When SbVO4 [Cmc21, No. 36] is calculated with r²SCAN, the ρ is 5.092 g/cm3, the average nearest-neighbor distance ⟨dNN⟩ is 1.839 Å, the cell length a is 3.776 Å, the cell length b is 14.10 Å, the cell length c is 5.799 Å and the ⟨dNN⟩ (V site, 6-fold coordination) is 1.943 Å. Experiment gives SbVO4 (P42/mnm) a density of 5980 kg/m³.
When FeTi2Ga2 [P4/mbm] is calculated with GGA-PBEsol, the ρ is 6.623 g/cm3, the average nearest-neighbor distance ⟨dNN⟩ is 2.480 Å, the cell length a is 6.357 Å, the cell length c is 3.611 Å and the ⟨dNN⟩ (Ga site, 9-fold coordination) is 2.563 Å.